Calculated properties

formula; symmetry; method; formation energy per atom [eV atom⁻¹]
ZrSi5Ge6; P3m1; PBE; 0.1